formula	symmetry	system	method	result
4H-plumbous iodide	-	two-dimensional crystal, N = 2 layers	r2SCAN+D3(BJ)	valence band maximum below the vacuum level 6.59 eV
C2 Si1 Sn1	P-4m2, tetragonal	nitrogen replacing carbon (N_C), 6.25% N-doped	r2SCAN	calculated max. energy gap near E_F 1.115 eV; calculated highest occupied to lowest unoccupied eigenvalue gap 0.000 eV
Hf1 N2 Ti1	Pmmn, orthorhombic	(001) slab, t_film = 10.5 Å	r2SCAN+D3(BJ)-ATM	vacuum work function 3.91 eV
N2 Nb1 Ta1	Pmma, orthorhombic	-	PBE	density of states N(E) averaged over approximately E_F ± 0.4 eV 0.183 states/eV per atom